Simulation summary

Within DD-r²SCAN, F on C's site in 4H-SiC in P63mc (on the hexagonal site of C, net spin 1 μB at charge 0 and 0 μB at charge -1, in a metastable form at charge 0) (remark: such values missed their lab check) is found to have a relaxation energy (charge 0, from the geometry of charge -1) of 0.56 eV, a Huang Rhys factor (charge 0, from the geometry of charge -1) of 9.4, an effective phonon energy (charge 0, along the 0/-1 configuration coordinate) of 54 meV, a relaxation energy (charge -1, from the geometry of charge 0) of 0.43 eV, a Huang Rhys factor (charge -1, from the geometry of charge 0) of 6.8 and an effective phonon energy (charge -1, along the 0/-1 configuration coordinate) of 57 meV.
Within PBEsol on HSE06 geometries, Co on Ga's site in InGaZnO4 in P2/m (Ga and Zn ordered in rows, charge +1, spin 3/2, about Cs symmetry, nucleus: Co with 5 O at 1.84 to 1.96 Å, part of the defect and with the most spin) (remark: the ground state is unsure) is found to have a net spin on the atom (in its Voronoi cell) of 2.045 electrons.
Tris(dimethylamino)(methyl)silane adsorbed on bare W(110) (1.13 nm² cell) was studied in RPBE//r²SCAN+rVV10 (remark: not checked against measurements), where its molecular adsorption energy (negative if bound) equals 1.14 eV.
Within ωB97X-D3(BJ), gaseous LaMeCl2 (name: dichloro(methyl)lanthanum) is found to have a La-C distance of 2.459 Å, a La-Cl distance (center to ligand) of 2.607 Å, a C-La-Cl angle of 111 degrees and a Cl-La-Cl angle of 121 degrees.
Within RPBE on rescaled r²SCAN geometries, a free-standing 0.46 nm diameter [100] nanowire of WSi2 in I4/mmm (4 atoms per repeat, as W2Si2) (remark: this method missed its lab check on elements' work functions; the relaxation wasn't fully converged) is found to have a work function of 4.07 eV.
Within rev-vdW-DF2, an ordered monolayer of the carboxylic acid C19H38O2 (R-COOH → RCOO* + ½ H2, R = octadecyl) on bare Mo(110) (3.58 molecules per nm², 1 per cell) (remark: this kind of calculation missed its lab check; such tilts were far too large; a carboxylate has bent over, and binds through its carbon too) is found to have a tilt of the tails from the surface normal of 53 degrees.
Within r²SCAN+rVV10, the reaction CH3(g) + H* → CH4(g) (abstraction by a radical) at a surface P atom on H-covered In0.5Ga0.5P(001)-2×2 (one H on each dimer, 1.28 nm² cell) (remark: one random arrangement of the alloy) is found to have a zero-point correction to the adsorption energy before reaction of 0.04 eV and a zero-point correction to the reaction energy (from the separated reactants to the separated products) of 0.17 eV.
Within DD-PBE0, O-site N in amorphous In-Zn mixed oxide ([In]:[Zn] = 5:1) (at an O site originally bonded to In at 2.06 Å, In at 2.13 Å, In at 2.24 Å, Fermi level at the conduction band minimum, against ½N2 and ½O2) (remark: a learned potential made the glass; not checked against measurements, and a related check on crystals missed; one site in one model; includes a lasting rearrangement of the glass) is found to have a formation energy (charge +1) of 4.47 eV.
the gas-phase dissociation GeF2(NH2)2 → GeF(NH2)2 + F was studied in B2GP-PLYP-D3(BJ)//ωB97X-D3(BJ) (remark: not checked against measurements), where its bond dissociation energy at 0 K equals 5.57 eV.
Within transition-state theory with Eckart tunneling on CCSD(T)//ωB97X-D3(BJ), gas-phase abstraction from SiH2Cl2 by CH3 to form SiHCl2 and CH4 (remark: this method's rates of abstraction were about tenfold off measurements) is found to have a log10 of the rate constant in cm³ molecule⁻¹ s⁻¹ (100 °C, high-pressure limit) of -16.7, a log10 of the rate constant in cm³ molecule⁻¹ s⁻¹ (200 °C, high-pressure limit) of -15.8, a log10 of the rate constant in cm³ molecule⁻¹ s⁻¹ (300 °C, high-pressure limit) of -15.2 and a log10 of the rate constant in cm³ molecule⁻¹ s⁻¹ (400 °C, high-pressure limit) of -14.7.
the (11-22)[1-100] symmetric tilt grain boundary in AlB2-type TiB2 was studied in r2SCAN, where its radius of the largest interstitial hole, to the nearest nucleus equals 1.80 Å.
S substituting for Co at the coincidence interface of Si-terminated CoSi2(111) with Ta-terminated WC-type TaN(0001) (one solute atom per 0.86 nm², matched at 7:12 surface cells, rotated by 10.9°, TaN strained by -2.2% and -2.2%) was studied in r2SCAN (remark: this method missed its lab check; an idealized interface, with no sites tried inside the TaN; the conductor would break within itself first), where its Rice-Wang change in the work of separation per solute atom (negative if embrittling) (solute on the CoSi2 fracture surface) equals -2.24 eV and its change in the work of separation per area (solute on the CoSi2 fracture surface) equals -0.42 J/m².
Within r2SCAN, B at the Cu(111)/TiN(111) coincidence interface with N-terminated TiN (substituting on the most open Cu site, one solute atom per 0.66 nm², matched at 4:3 surface cells, rotated by 30°, TiN strained by -2.4% and -2.4%) (remark: not checked against measurements; an idealized interface, with no sites tried inside the TiN) is found to have a segregation energy from an interstitial site in bulk Cu (negative if bound) of 0.12 eV.
the gas-phase dissociative ionization e⁻ + WOF → WF + O⁺ + 2 e⁻ was studied in CCSD(T)//ωB97X-D3(BJ) (remark: not checked against measurements; a large triples correction), where its thermochemical threshold energy at 0 K equals 21.30 eV.
Within r2SCAN, an O atom (of a hydroxyl; neighbours In at 2.20 Å (which has 6 O), In at 2.27 Å (6 O), In at 2.37 Å (5 O); H at 0.977 Å; 0.98 Å from the defect) at interstitial H (charge +1; as a hydroxyl; nearest metals In at 2.5 Å, In at 2.7 Å, In at 2.7 Å, In at 2.9 Å and In at 3.2 Å) in amorphous In-Ga oxide (In:Ga = 3:1) (remark: not checked against measurements; a learned potential made the glass; without the cell's charged background, about 0.2 eV higher per unit of positive charge; with the core hole its sign may differ) is found to have an initial-state O 1s binding-energy shift (relative to its element's mean in the defect-free film) of 1.09 eV and an initial-state O 1s binding-energy shift (relative to the same atom without the defect) of 1.55 eV.
Within HSE06 on r²SCAN+rVV10 geometries, tetragonal (P42/nmc) Hf0.5Zr0.5O2 with Ge on 6.25% of the cation sites (clamped to the polar phase's (001) plane at 0% biaxial strain, in its own lowest orientation, one quasi-random Hf15Zr15Ge2O64 cell) (remark: the same calculation in r2SCAN+rVV10 missed its lab check; the tetragonal cell is distorted, and is tetragonal only on average) is found to have an energy relative to the polar Pca21 film of 1.3 meV per formula unit.